Computed values

- stannite-type CuZn2InSe4: HSE06 hybrid DFT computed band gap E_g 1.44 eV
- Mg3SeS2 (Cc), start: r²SCAN: GW (G0W0 from r2SCAN) computed band gap E_g 5.11 eV
- PbZnC8O8N12H20Cl4 (#2): HSE06+D3 computed band gap E_g 5.29 eV
- Ag8Cd3AuGe4Te12Se4 (#8): r2SCAN+rVV10 computed band gap E_g 0.00 eV